DFT results

Formula & Space group & Theory & Result \\
\hline
NaSc2F7 & Cmmm & r²SCAN & energy offset between the first and second valence bands 0.02 eV \\
cubic Gd$_{3}$Cu$_{3}$Sb$_{4}$ & #220 & r²SCAN & size of the spin moment per gadolinium atom with spin-orbit interaction included 7.02 Bohr magnetons; total spin moment (SOC included) 6.97 μB per formula unit \\